Calculated properties

Within r2SCAN, CsTi3Bi5 (P6/mmm) is found to have a formation energy from the elements of -0.39 eV/atom.
Within r2SCAN, Mn4Si3 (I-43d, #220) is found to have a total magnetic moment per atom of 1.68 Bohr magnetons per atom.
Bi2SiS5 (P2_1/c, #14) was studied in r2SCAN+rVV10, where its mean atomic volume equals 24.7 Å3/atom.
Within PBEsol+DMFT at 600 K with a fixed double counting, paramagnetic, Co7Pd2B (Cmcm, #63) (double counting: fixed, bands: pbesol, kelvin: 600) is found to have a DMFT bandgap Eg in the PM phase of 0.0 eV, a mass enhancement m*/m from DFT+DMFT of 3.11, a Sommerfeld constant per formula unit calculated within DMFT of 241.9 mJ/(mol K²), a maximum persistent local moment μ_loc (one Cartesian component, paramagnetic DMFT) of 1.20 μB and a maximum root-mean-square z component of the instantaneous local moment in DMFT of 1.74 μB.
LaAgMgSe3 (Amm2, #38) was studied in r2SCAN+rVV10, where its total magnetic moment per atom equals 0.00 Bohr magnetons per atom.
LaTa5N4 (Pmmm) was studied in r2SCAN, where its total magnetic moment per atom equals 0.00 Bohr magnetons per atom.
Within r2SCAN, Hf2V5Ni3 (R-3m, #166) is found to have a mass density of 9.27 g/cc, a formation energy with respect to competing phases of 112 meV/atom, a cohesive energy of 5.16 eV/atom and a total density of states (TDOS) at EF of 0.70 per eV per atom.
rhombohedral GeSe (R3m) was studied in optB86b-vdW, where its total magnetic moment per atom equals 0.00 Bohr magnetons per atom.
Within r2SCAN+U, Mn2FeMoO6 (R3, #146) is found to have a mass density of 5.36 g/cc and a formation energy with respect to competing phases of 48 meV/atom.
Within r2SCAN, Zn3PtO5 (Pmn2_1, #31) (spin-restricted) is found to have a formation energy from the elements of -1.29 eV/atom.
Co4Ni (I4/m, #87) (pair: Co Ni) was studied in PET-OMATPES, in a cluster expansion on structures that the potential relaxed and DFT didn't, where its fraction of antisite defects at 1000 K (ML potential cluster expansion) equals 80 % and its ordering energy ΔE_ord (CE trained on ML potential energies) equals 2 meV/atom.
Within r2SCAN+rVV10, AuTaSbS5 (P-1, #2) is found to have a formation energy from the elements of -0.52 eV/atom.
Within PBEsol, Mg13Rh(CN2)14 (P-3m1, #164) is found to have a max. atomic moment of 0.47 μB, a saturation magnetic polarisation Js of 0.02 T, a modulus of the electron spin polarization P(EF) of 82 % and a min(E_non-FM) − EFM of 16 meV per magnetic atom.
Sr2MnRuO6 (P2/c) was studied in HSE06, where its mean atomic volume equals 11.6 Å3/atom.
CuNb2Te4 (Pm, #6) was studied in r2SCAN, where its mass density equals 7.23 g/cc, its formation energy with respect to competing phases equals 33 meV/atom, its cohesive energy equals 4.14 eV/atom and its total density of states (TDOS) at EF equals 0.44 per eV per atom.
Within r2SCAN+rVV10, Ti2Au5As2 (Cmcm, #63) is found to have a calculated Eg of 0.00 eV.